First-principles data

compound & case & functional & remark & result \\
\hline
a-SiO₂ (4.1 OH/nm²) & reaction Mo(CO)6 → Mo(CO)5* + CO, 1.45 nm² cell & HSE06-D3(BJ)//r2SCAN+rVV10 & not checked against measurements; one patch of a glass that a learned potential made; the slab has a lower form & ΔEr for forming the adsorbed products from the non-interacting reactants 0.03 eV; overall reaction energy, separated reactants to separated products 0.16 eV; energy of desorption of the volatile product 0.12 eV \\
the reaction TaH2* → TaH* + H* on Si-terminated TaSi2(10-12) & - & RPBE//rev-vdW-DF2 & this method puts whole depositions too far uphill; the surface itself rearranges & energy of reaction with all species adsorbed separately 0.21 eV \\